Calculations on Al₃P₂As (Imm2, no. 44) (+1.6% (001) biaxial strain) with PBEsol+D3(BJ) yield a theoretical minimum direct energy gap of 1.466 eV.

With HSE06@PBE, we obtain for an isolated sheet of TlGaSSe a theoretical minimum direct energy gap of 1.350 eV.

Calculations on hafnium silicate (Cmmm, no. 65) (+2.4% (001) biaxial strain) with GW (G0W0 from PBE) yield a theoretical minimum direct energy gap of 3.503 eV.

With WC, we obtain for SnO2 (Fddd) a theoretical minimum direct energy gap of 2.041 eV. Measurements on SnO2 (P42/mnm) find a band gap of 3.6 eV (bulk).

With DFT-PBEsol, we obtain for rutile magnesium fluoride (P4₂/mnm, no. 136) (under 5 GPa pressure) a theoretical minimum direct energy gap of 7.246 eV. As measured, MgF2 (P42/mnm) at ambient pressure has a band gap of 12.2 eV.

Calculations on K5AgS3 (P-62m) (+3% biaxial strain in the (0001) plane) with DFT-PBE yield a theoretical minimum direct energy gap of 1.153 eV.

With HSE06@PBE, we obtain for Cs₂HfBr₃I₃ (R3m, no. 160) a theoretical minimum direct energy gap of 3.598 eV.

Calculations on HfTiZr2O8 (P-1) (+3% biaxial strain in the (001) plane, other dimensions held) with DFT-HSE06 yield a theoretical minimum direct energy gap of 3.857 eV.

Calculations on In3Br2I (P-6m2) with HSE06@PBE yield a theoretical minimum direct energy gap of 1.241 eV.

With r²SCANh, we obtain for ScInN₂ (C2, no. 5) a theoretical minimum direct energy gap of 2.874 eV.

With DFT (LDA), we obtain for ScAlSe₂Te (R3m, no. 160) a theoretical minimum direct energy gap of 1.397 eV.

Calculations on a sheet of TlI (+0.5% biaxial strain in its plane) with DFT-PBEsol yield a theoretical minimum direct energy gap of 2.557 eV.

Calculations on Na₂LiF₃ (P3̄m1, no. 164) with GW (G0W0 from PBE) yield a theoretical minimum direct energy gap of 10.84 eV.

Calculations on W₄Se₇Te (P3m1, no. 156) ((0001) plane strained biaxially by -4.5%, remaining dimensions unchanged) with PBE0@PBE yield a theoretical minimum direct energy gap of 2.049 eV.

With DFT-PBEsol, we obtain for Ag2FCl (P4/mmm) (remark: doubtful: the gap is so narrow that the bands may be crossed or inverted) a theoretical minimum direct energy gap of 2.171 eV.

With DFT (LDA), we obtain for Si2CO6 (C2) (at 8 GPa) a theoretical minimum direct energy gap of 6.898 eV.